{"formula": "BiTiO3", "sg": "Pm-3m", "xc": "r2SCAN", "density of states N(E) averaged over approximately EF ± 0.2 eV [states/eV per atom]": 0.472}
{"formula": "PdCoFe", "sg": "P3m1", "case": "-1% strain applied along the [0001] axis", "xc": "AM05", "density of states N(E) averaged over approximately EF ± 0.2 eV [states/eV per atom]": 1.188, "average vF [10⁵ m/s]": 2.380, "spin polarisation near the Fermi level [%]": -71.28, "highest spin moment of any atom [μB]": 2.697}